{"compound": "dissociative ionization of gaseous La(OH) by electron impact yielding La⁺ + OH + 2 e⁻", "method": "CCSD(T)//ωB97X-D3(BJ)", "remark": "not checked against measurements; an atom's spin-orbit lowering may be too small", "0 K thermochemical threshold energy [eV]": 11.11}
{"compound": "gas-phase DEA reaction HfF4(NH3) + e⁻ → HfF3(NH3)⁻ + F", "method": "B2GP-PLYP-D3(BJ)//ωB97X-D3(BJ)", "remark": "not checked against measurements", "0 K thermochemical threshold energy [eV]": 6.32}
{"compound": "gas-phase dissociative electron attachment e⁻ + SiHMe(OEt)2 → SiH(OEt)2 + CH3⁻", "method": "r2SCAN-D4//ωB97X-D3(BJ)", "remark": "not checked against measurements", "0 K thermochemical threshold energy [eV]": 3.84}
{"compound": "the gas-phase dissociative electron attachment e⁻ + SbH2(tBu) → SbH2 + tBu⁻", "method": "CCSD(T)//ωB97X-D3(BJ)", "remark": "not checked against measurements", "0 K thermochemical threshold energy [eV]": 2.10}
{"compound": "the gas-phase dissociative electron attachment e⁻ + TiCl(OEt) → TiCl⁻ + OEt", "method": "r2SCAN-D4//ωB97X-D3(BJ)", "remark": "not checked against measurements; a structure keeps a stray imaginary mode", "0 K thermochemical threshold energy [eV]": 3.78}
{"compound": "electron-induced dipolar dissociation of gaseous MoOCl(NH2) into O⁻ and MoCl(NH2)⁺", "method": "r2SCAN-D4//ωB97X-D3(BJ)", "remark": "not checked against measurements; a ground state's spin is unsure", "0 K thermochemical threshold energy [eV]": 12.72}
{"compound": "the gas-phase dissociative electron attachment e⁻ + MoCl3(OtBu) → MoCl3⁻ + OtBu", "method": "PBE0-D3(BJ)//ωB97X-D3(BJ)", "remark": "not checked against measurements", "0 K thermochemical threshold energy [eV]": 1.01}
{"compound": "dissociative electron attachment to gas-phase IrFCl3 yielding F⁻ and IrCl3", "method": "r2SCAN-D4//ωB97X-D3(BJ)", "remark": "not checked against measurements", "0 K thermochemical threshold energy [eV]": 0.29}